First-principles data

r2SCAN meta-GGA gives β-SnS (Cmcm) (+1% biaxial strain in the (010) plane) a longest distance from Sn to its first shell of neighbours of 2.933 Å and a strain normal to the (010) plane of -0.470 %.
HSE06 hybrid DFT predicts that Ca3SnF2 (Cmcm, #63) (pressurized to 2 GPa) has a longest distance from Sn to its first shell of neighbours of 3.471 Å and a change in volume of -4.136 %.